Calculated properties

[PET-MAD-S 1.6 (machine-learned potential)] BaMgF2Cl2 [R-3m]: lowest ω_opt(Γ) (< 0 if imaginary) = -145.0 1/cm
[DFT-PBEsol] Ge3Sn [P-3m1], +1.6% biaxial strain in the (0001) plane: lowest ω_opt(Γ) (< 0 if imaginary) = 34.48 1/cm